First-principles data

With r2SCAN meta-GGA, we obtain for Li8Ti3TaN8 [P-3m1] a density of 4.60 g/cc, a ΔE vs. competing phases of 67 meV/atom, an atomization energy per atom of 4.84 eV atom⁻¹ and an electronic density of states at the Fermi level N(EF) of 0.22 per eV per atom.
With r2SCAN meta-GGA, we obtain for monoclinic Si3O6At [C2/m] a density of 3.29 g/cc and a ΔE vs. competing phases of 37 meV/atom.
With r2SCAN meta-GGA, we obtain for tetragonal PtLi2H4 [I4/mmm] a density of 5.33 g/cc and an atomization energy per atom of 3.07 eV atom⁻¹.
Calculations on hexagonal In2Ni3Se [P-6m2] with r2SCAN+rVV10 yield a density of 8.26 g/cc, a ΔE vs. competing phases of 115 meV/atom, an atomization energy per atom of 3.96 eV atom⁻¹ and an electronic density of states at the Fermi level N(EF) of 0.54 per eV per atom.